DFT results

1. Ir₂Al₈Ge in C2/m, no. 12: r²SCAN C44 83.5 GPa, C55 86.9 GPa, C66 79.8 GPa, C15 3.5 GPa, C25 -11.1 GPa, C35 6.4 GPa
2. Pd6Cu5Se in Immm: r²SCAN DOS at the Fermi level 0.32 per eV per atom
3. Sr₆Au₅Bi in Cmmm, no. 65: r²SCAN ω_p 3.24 eV, root mean square (RMS) electron velocity on the Fermi surface 4.60 ×10⁵ m/s, bulk resistivity × electron mean free path 23.5 ×10⁻¹⁶ Ω m², smallest intraband plasma frequency 2.81 eV, ω_p,max 3.57 eV, electrical resistivity times electron mean free path (ρ·λ) for transport along the best axis 19.4 ×10⁻¹⁶ Ω m²
4. Ru6GaAl5 in Immm: r²SCAN absorption cross section per unit volume of a small sphere in water from 400 to 700 nm 27 μm²/μm³, absorption cross section per unit volume of a small sphere in water from 700 to 1350 nm 2.2 μm²/μm³
5. ErRh₂Si₂ in I4/mmm, no. 139: r²SCAN maximum ρλ over the transport axes 19.0 ×10⁻¹⁶ Ω m²
6. Sr₃GaSb in C2/m, no. 12: HSE calculated energy band gap 0.00 eV
7. Ti₃CrAl₂ in Cmmm, no. 65: r²SCAN unscreened Drude plasma frequency ħω_p 1.60 eV, lowest plasmon frequency 16.88 eV, absorptance averaged over the solar spectrum in the opaque limit 42 %, daylight transmittance of a 10 nm film 14 %, spectral extent of optical hyperbolicity 0.00 eV, ⟨ε_2^inter⟩ (800–2500 nm) 33
8. La3Rh4Sn2 in C2/m: r²SCAN average net Bader charge per La atom 1.44 e, average net Bader charge per Rh atom -1.04 e, average net Bader charge per Sn atom -0.08 e
9. SrPd₂Al₈ in C2/m, no. 12: r²SCAN strontium electric field gradient (V_zz) 2.56 ×10²¹ V/m², EFG asymmetry parameter η at the Sr site 0.09, abs(C_Q) for Sr 18.9 MHz, frequency of the uppermost Sr NQR line 3.14 MHz, palladium electric field gradient (V_zz) 3.09 ×10²¹ V/m², EFG asymmetry parameter η at the Pd site 0.74
10. TiTaMn₂Rh₂Al₂ in P4̄m2, no. 115: r²SCAN calculated total gap width in the non-metallic spin channel 0.34 eV
11. TiO₂ in Pbcn, no. 60: r²SCAN C11 274 GPa, C12 154 GPa, C13 149 GPa, C22 331 GPa, C23 140 GPa, C33 413 GPa
12. CsSc(HPO₄)₂ in P2₁/c, no. 14: r²SCAN bulk modulus B_0 47 GPa